{"formula": "anatase TiO2:Pb,F (1 Pb replacing Ti, 2 F replacing O, 16-formula-unit cell)", "case": "lowest in energy of the arrangements tried, relaxed to σij = 0, P-4m2 space group, indexed on the ideal anatase cell with a ≤ b", "xc": "DFT-PBEsol", "remark": "not checked against measurements", "lattice constant a [Å]": 3.776, "lattice constant b [Å]": 3.776, "lattice constant c [Å]": 10.054, "volume per formula unit [Å³]": 35.84}
{"formula": "Bi/Li-substituted BaTiO3 in the perovskite structure (1 Ba-site Bi and 1 Ba-site Li per 8 f.u.)", "case": "most favorable arrangement found, cell and ions relaxed, space group P4mm, referred to pseudo-cubic axes a ≤ b ≤ c", "xc": "DFT (LDA)", "remark": "not checked against measurements", "lattice constant a [Å]": 3.901, "lattice constant b [Å]": 3.901, "lattice constant c [Å]": 4.013, "volume per formula unit [Å³]": 61.07, "mean bond angle at the anions that join octahedra [degrees]": 171.7}
{"formula": "RP Ba5Zr4O13", "case": "fully relaxed, space group C2/c, axes of the ideal Ruddlesden-Popper cell with a ≤ b", "xc": "DFT (LDA)", "remark": "this method missed its lab check; its symmetry isn't settled", "lattice constant a [Å]": 4.150, "lattice constant b [Å]": 4.150, "lattice constant c [Å]": 38.015, "volume per formula unit [Å³]": 327.35}
{"formula": "layered hexagonal (held flat) Al0.67Sc0.33N with C on 4.17% of the anion sites and O on 4.17% of the anion sites", "case": "σ = 0, single SQS configuration, Al32Sc16C2N44O2", "xc": "DFT (LDA)", "remark": "not checked against measurements", "lattice constant a [Å]": 3.403, "lattice constant c [Å]": 4.268}